DFT results

## underdense amorphous InGaZnO4 of density 5.53 g/cm³, Ga atom (bonded to 4 O; 2.61 Å from the defect) at interstitial H (charge -1; as a hydroxyl; nearest metals Zn at 2.4 Å, Ga at 2.4 Å, Ga at 2.5 Å, Ga at 2.6 Å and In at 2.7 Å)
HSE06 on r2SCAN geometries results
remark: such values missed their lab check; a learned potential made the glass; metals trap two of the electrons, and in HSE06 such forms are almost never as stable as charge +1; includes a lasting rearrangement of the glass
gallium-71 quadrupolar coupling C_Q: 17.8 MHz